Calculated properties

r2SCAN with HSE06 band edges predicts that the Sr_i defect in Be2N2Sr (I4/mcm) has a zero phonon line (hole capture at charge +1) of 2.50 eV, a relaxation energy (hole capture at charge +1) of 0.51 eV, a mean phonon energy (hole capture at charge +1) of 54 meV, a classical barrier to nonradiative capture (hole capture at charge +1) of 1.94 eV, an emission peak if radiative (hole capture at charge +1) of 1.99 eV and an emission width at 300 K (hole capture at charge +1) of 0.44 eV.

DFT-HSE06 predicts that the C_O defect in IrO9V3 (C2/c) (8f site at (0.1, 0.39, 0.91)) has a transition level above valence band (+1/0) of 0.73 eV, a transition level below conduction band (+1/0) of 0.94 eV, a transition level above valence band (0/-1) of 1.51 eV and a transition level below conduction band (0/-1) of 0.16 eV.

DFT-r2SCAN gives S2Zr9(110) (I41/amd) (outermost layer 2 Zr, subsurface 2 Zr and 2 Zr) an outer atoms move out from slab middle (Zr) of -0.15 Å.

r2SCAN+rVV10 gives EuI6U(001) (C2/c) (outermost layer 3 I, subsurface EuU) a work function of 5.51 eV.

DFT-r2SCAN predicts that a dilute solid solution of copper in hexagonal Ni2P (remark: it replaces P; with a chemical potential of -0.6 eV for the replaced atom) has a heat of solution from its element of 0.29 eV.

DFT-HSE06 gives PbSn3Te4(010) (Cmmm) (outermost layer PbSnTe2, subsurface Sn2Te2, from the bulk band edges) an electron affinity of 3.54 eV.

DFT-HSE06 predicts that migration of the Ca interstitial in BN (zinc-blende, q = +2) (remark: In r2SCAN a form with the displaced host atom further from the guest, or the host further rearranged, lies up to 0.3 eV below the lowest compact form; this method missed its lab check) has a migration barrier (in all three dimensions) of 2.26 eV.

DFT-r2SCAN predicts that Al8Au5La2Si2(170) (Cmmm) (outermost layer AlSi, subsurface Al) has an outer atoms move out from slab middle (Al) of -0.27 Å and an outer atoms move out from slab middle (Si) of -0.26 Å.

r2SCAN+rVV10 with HSE06 band edges predicts that the La_Sr defect in FS2SbSr (P-1) (Wyckoff 2i, x = 0.27, y = 0.02, z = 0.89, growth conditions giving the defect its lowest formation energy) (remark: further charges may be stable) has a formation energy with Fermi level in mid gap of -0.82 eV.

r2SCAN+rVV10 predicts that B6CdH12N4O10(010) (Fdd2) (outermost layer H, subsurface N, from the bulk band edges) has an electron affinity of 1.51 eV.

r2SCAN+rVV10 with HSE06 band edges predicts that the O_Cl defect in C8H14ClGaN6S2 (P-1) has a unpaired electrons (charge 0) of 1 and a unpaired electrons (charge -1) of 0.00.

DFT-HSE06 predicts that the (11-20) surface of Sr4HfO6 (R-3c) (ending in 2 Sr over 2 O, from the bulk band edges) has an electron affinity of -0.57 eV.

r2SCAN with HSE06 band edges gives interstitial H in BaY2O4 (Pnma) (in the growth that favours it most) a formation energy with Fermi level at valence band top (charge +1) of -1.82 eV and a formation energy with Fermi level at valence band top (charge -1) of 5.54 eV.

DFT-r2SCAN predicts that a dilute solid solution of iron in La3N6V2 (I4/mmm) (remark: it replaces V) has a heat of solution at saturation of 0.45 eV, a change of volume of 1.7 Å³ per solute atom and a solute moment of 3.2 μB.

PBE0 gives the C_O-Fe_Ga complex in monoclinic Ga2O3 (remark: the host may rearrange around C_O–Fe_Ga(+6); C_O–Fe_Ga(+6) may not be converged; the host may rearrange around C_O–Fe_Ga(+5); C_O–Fe_Ga(+5) may not be converged) a transition level above valence band (+6/+5) of 1.85 eV.

r2SCAN with HSE06 band edges predicts that the Ca_Ta defect in Ca4O9Ta2 (P21/c) (crystallographic site 4e, x/a = 0.33, y/b = 0.51, z/c = 0.16) has a unpaired electrons (charge +3) of 0.00, a unpaired electrons (charge +2) of 1, a unpaired electrons (charge +1) of 0.00, a unpaired electrons (charge -1) of 0.00 and a unpaired electrons (charge -3) of 0.00.

DFT-r2SCAN predicts that Au2GaMg(10-10) (P63/mmc) (outermost layer a half-occupied layer of Ga, subsurface MgAu2) has an outer atoms move out from slab middle (Ga) of 0.06 Å.

r2SCAN+rVV10 with HSE06 band edges gives F on S's site in Mg2CdSeS2 (Cmc21) a unpaired electrons (charge +1) of 0.00, a unpaired electrons (charge 0) of 1 and a unpaired electrons (charge -1) of 0.00.

DFT-r2SCAN predicts that a disordered solid solution of Ru0.75Mn0.25Si (P213) has a mean sizes of spin moments in atomic spheres (Ru) of 0.11 μB and a mean sizes of spin moments in atomic spheres (Mn) of 2.59 μB.

r2SCAN with HSE06 band edges predicts that the K_Ba defect in BaMoO6Se (P21/c) has an emission width at 300 K (electron capture at charge 0) of 0.72 eV.

DFT-HSE06 predicts that the Ni_Sn defect in N4SiSnZn2 (Pmn21) has a transition level above valence band (0/-1) of 0.60 eV, a transition level below conduction band (0/-1) of 1.95 eV, a transition level above valence band (-1/-2) of 1.86 eV and a transition level below conduction band (-1/-2) of 0.70 eV.

DFT-r2SCAN predicts that Ho2S4Sr (Pnma) has a nearest neighbours (Ho–S) of 2.67 Å and a nearest neighbours (Sr–S) of 3.08 Å.

r2SCAN+rVV10 gives S3Sb8Se9(01-1) (P-1) (outermost layer 2 Se, subsurface 2 Se) a surface energy of 0.27 J/m2.

DFT-HSE06 predicts that BiGaPt2Ti2(101) (I-42d) (outermost layer Pt, subsurface TiBi, from the bulk band edges) has an electron affinity of 3.43 eV.